Calculated properties

Crystal & Theory & Remark & 0 K thermochemical limit for the reaction [eV] \\
\hline
the gas-phase dissociative ionization e⁻ + Zr(vinyl)(NMe2)3 → Zr(NMe2)3⁺ + C2H3 + 2 e⁻ & B2GP-PLYP-D3(BJ)//ωB97X-D3(BJ) & not checked against measurements & 8.71 \\